Within r2SCAN+rVV10, BiAlSe3 (No. 40) is found to have an electrons per atom (filled shells, Bi 6s) of 2.0, a band centre from the valence band top (filled shells, Bi 6s) of -9.99 eV, an electrons per atom (filled shells, Bi 6p) of 2.3, an electrons per atom (filled shells, Al 3p) of 1.7, an electrons per atom (filled shells, Se 4p) of 4.6 and a band centre from the valence band top (filled shells, Se 4p) of -2.22 eV. KNaGe2Cl6 (No. 15) was studied in r2SCAN+rVV10, where its mean Bader basin volume (K) equals 20.4 Å³, its mean Bader basin volume (Na) equals 10.0 Å³, its mean Bader basin volume (Ge) equals 23.0 Å³ and its mean Bader basin volume (Cl) equals 32.4 Å³. Y3Co7Al2 (R-3m) was studied in r²SCAN, where its elastic constant (C11) equals 186 GPa, its elastic constant (C12) equals 86.5 GPa, its elastic constant (C13) equals 73.5 GPa, its elastic constant (C33) equals 212 GPa, its elastic constant (C44) equals 49.0 GPa and its elastic constant (C14) equals 16.9 GPa. Within r²SCAN, indium hydroxide (In(OH)3) (No. 148) is found to have an electrons per atom (filled shells, In 5s) of 0.6, a band centre from the valence band top (filled shells, In 5s) of -4.92 eV, an electrons per atom (filled shells, In 5p) of 0.7, a band centre from the valence band top (filled shells, In 5p) of -3.10 eV, an electrons per atom (filled shells, O 2p) of 5.0 and a band centre from the valence band top (filled shells, O 2p) of -2.40 eV.